Simulation summary

| crystal | symmetry | case | functional | remark | result |
|---|---|---|---|---|---|
| surface dissociation step AlClI3* + * → AlI3* + Cl* on Al/Ni-terminated NiAl(110) | - | - | harmonic transition-state theory on RPBE//rev-vdW-DF2 | no saddle was found on the path | log10 kb (s⁻¹ per site, unit coverages) at 300 °C 9.6 |
| dissociation step N2* → 2N* on the silicon-terminated (011) surface of PtSi (indexed with b < a < c) | - | - | r2SCAN+rVV10//rev-vdW-DF2 | not checked against measurements; the surface itself rearranges | ΔE of reaction with adsorbates at infinite separation 1.25 eV |
| gas-phase reaction Zr(OtBu)4 + H2S → Zr(OtBu)3(SH) + tBuOH | - | - | r2SCAN-D4//PBE0-D3(BJ) | not checked against measurements | enthalpy of reaction at 298 K 33.9 kJ mol⁻¹ |
| bare Ru(0001) vs. methylated amorphous SiO2 standing in for SiOCH, σ(Si-CH3) = 2.8 nm⁻², σ(OH) = 1.4 nm⁻² | - | initial uptake of bis(acetylacetonato)dicarbonylruthenium after the inhibitor aniline (100 Pa; a layer with a one-molecule gap in each cell wherever it stays), precursor pressure of 10 Pa | transition-state theory on rev-vdW-DF2//r2SCAN+rVV10 (no better than guessing on published processes) | this method missed its lab check on sticking probabilities; first steps on ideal surfaces, not a film's selectivity; one patch of a glass that a learned potential made; the slab may have a lower form; this approach missed its lab check on selectivity; uptake on Ru(0001) may be too high; uptake on SiOCH is rough | log10 of the uptake rate ratio of Ru(0001) to SiOCH at 150 °C 12.4; log10 of the uptake rate ratio of Ru(0001) to SiOCH at 250 °C 11.4; log10 of the uptake rate ratio of Ru(0001) to SiOCH at 350 °C 10.7 |
| amorphous SiO2 surface with OH at an areal density of 4.1 nm⁻² | - | Co atom (in a molecule with no bond to the surface; bonded to 7 C) of intact adsorbed CoCp(CO)2, surface coverage 0.69 nm⁻² | PBEsol ΔSCF on r2SCAN+rVV10 geometries | not checked against measurements; one small patch, and a learned potential made the glass; the surface is metastable, as it has a lower form; less sure for a transition metal in a compound | core-level Co 2p3/2 binding-energy shift (relative to Co bonded to 7 C in gaseous CoCp(CO)2) -0.23 eV |
| rutile GeO2 | P42/mnm | N on O's site next to interstitial H, charge +1, spin 1/2, about Cs symmetry, nucleus: Ge with 5 O at 1.87 to 1.89 Å and 1 N at 1.95 Å, 1.95 Å from the atom with the most spin | HSE06 hybrid DFT | - | e²qQ/h of ⁷³Ge -14.5 MHz; quadrupole asymmetry parameter 0.14; atomic spin population (Voronoi partitioning) -0.007 electrons; site-projected net spin of s character (PAW sphere) -0.005 electrons; p contribution to the site's PAW-sphere spin magnetisation -0.009 electrons |
| amorphous Ga2O3 | - | O atom (bonded to 3 Ga at 1.87 to 1.99 Å), defect-free, quenched sample 1 | r2SCAN with semicore states | such values missed their lab check; a learned potential made the glass; the sign means little, as η is near 1 | ¹⁷O quadrupolar coupling constant C_Q -3.09 MHz |
| gas-phase reaction ZnCl(OiPr) → ZnCl + OiPr | - | - | ωB97M(2)//PBE0-D3(BJ) | not checked against measurements | enthalpy of bond dissociation at 298 K 360.0 kJ mol⁻¹ |
| initially bare Al(100), after adsorbing 6.3 O per nm² | - | reaction 1/2 O2(g) → O(surface), 1.27 nm² cell | rev-vdW-DF2//r2SCAN+rVV10 | r2SCAN+rVV10 missed its lab check; a rebuilt layer, which a real surface needn't reach | average ΔE of reaction over the coverage range from zero to the present coverage -4.71 eV; incremental reaction energy, averaged from 3.1 per nm² up to this coverage -4.84 eV |
| Ir | Fm-3m | randomly placed Si atoms on Ir sites, 5.8 per 100 lattice sites | DFT (PBEsol) | - | atomic RMSD from ideal lattice sites 0.05 angstrom; largest principal strain against the perfect crystal at equal volume (in any cell, uncertain by up to 2 points) 0.2 % |
| Mo(321) with adsorbed NH2NH | - | - | rev-vdW-DF2 | this method missed its lab check | formation energy relative to NH3(g) and H2(g) -0.35 eV |
| C2H2 adspecies on the Si termination of NbSi2(10-12) | - | - | optB88-vdW//rev-vdW-DF2 | the same calculation in rev-vdW-DF2 missed its lab check on binding energies | free energy of adsorption with harmonic vibrational contributions at 200 °C and 10 Pa -1.32 eV; free energy of adsorption with harmonic vibrational contributions at 300 °C and 10 Pa -1.06 eV; free energy of adsorption with harmonic vibrational contributions at 400 °C and 10 Pa -0.80 eV |